{"formula": "alpha-zinc phosphide", "sg": "No. 137", "case": "substitutional Ti impurity at the Zn site (site 1 of 3), 1 out of 24", "xc": "DFT (PBEsol)", "substitution energy [eV]": -0.38}
{"formula": "Sc7AlN8", "sg": "Pmmm", "case": "C substituting for N (site 1 of 4), 1 in 16", "xc": "SOGGA", "substitution energy [eV]": 4.09}
{"formula": "AgS2", "sg": "Fmmm", "xc": "DFT-LDA", "density of states within about 0.4 eV of the Fermi level [states/eV per atom]": 0.168}
{"formula": "BaCuCrTe3", "sg": "No. 11", "xc": "r2SCAN+rVV10", "largest spin moment on one atom [μB]": 3.356}
{"formula": "LaCN2F(1 1 0)", "sg": "No. 11", "case": "6.3 Å thick film", "xc": "HISS", "remark": "doubtful: the cells may differ in a second way, such as a distortion that only some of them made, so their differences needn't come from the stated change", "electron affinity [eV]": 1.28}
{"formula": "Hf2Cr3Al", "sg": "R-3m", "xc": "r2SCAN meta-GGA", "lattice constant a [Å]": 4.922, "lattice constant c [Å]": 13.00}
{"formula": "LiNbO3-type magnesium titanate", "case": "substitutional Mn impurity at the Ti site, 1 out of 8", "xc": "HSE06 hybrid DFT", "theoretical widest gap near the Fermi level [eV]": 3.821, "theoretical gap between filled and empty levels [eV]": 3.821, "net spin moment of the cell [μB]": 3, "largest spin moment on one atom [μB]": 2.721, "experiment": "undoped MgTiO3 (R-3): band gap 3.7 eV (298 K)"}
{"formula": "L12 Pd3Sn", "case": "substitutional Ca impurity at the Pd site, 1 out of 24", "xc": "r2SCAN+D3(BJ)-ATM", "theoretical gap between filled and empty levels [eV]": 0.000}
{"formula": "FeTaNbS6", "sg": "P1", "xc": "rVV10", "bulk modulus [GPa]": 52}
{"formula": "Hf3TiS3Se5", "sg": "No. 6", "case": "freestanding sheet, 1 monolayer", "xc": "r2SCAN+rVV10", "theoretical smallest direct gap [eV]": 0.497}
{"formula": "RbAu2PSe4", "sg": "I222", "xc": "r2SCAN meta-GGA", "mean electron effective mass [electron masses]": 0.74}
{"formula": "RbAgPtF6", "sg": "No. 149", "case": "neutral interstitial O atom, 27-atom supercell, referenced to the pure elements", "xc": "r2SCAN meta-GGA", "formation energy [eV]": 1.58}